Calculated properties

* MgSiO₃ [C2/m, monoclinic], (1 0 0)-oriented surface, 5.2 Å thick layer: PET-OMat-S+D3(BJ) (machine-learned potential) surface energy σ 1.22 J m-2
* Lu₂AlGaB₈ [Amm2, orthorhombic], neutral missing Lu atom (VLu), supercell of 24 atoms: r²SCAN average DOS within approximately ±0.4 eV of the Fermi level 0.139 states/eV per atom
* B₆P [R3̄m, rhombohedral], (101̄1)-oriented surface, 9.5 Å thick layer: GGA-PBE mean nearest-neighbour distance 1.756 Å, extent of the slab's atomic coordinates along the surface normal 9.028 Å
* Hg₂SeTe [P3m1, trigonal]: Stillinger-Weber (force field) mean atomic volume 30.8 Å³/atom
* LiFeSSe [P3m1, trigonal], (112̄0)-oriented surface, 8.8 Å thick layer: GGA-PBEsol (remark: doubtful: it includes the strain energy of another functional's geometry) surface energy σ 0.02 J m-2
* TiSSe [P3m1, trigonal], sheet, 4L: PBE+D3(BJ) energy of cleavage 0.56 J m-2
* Ga2BAs3 [P3m1]: r²SCAN calculated direct band gap 0.324 eV
* BiSbSTe2 [R3m], sheet, 1 layer: PBE+D3(BJ) heat of formation -0.19 eV atom⁻¹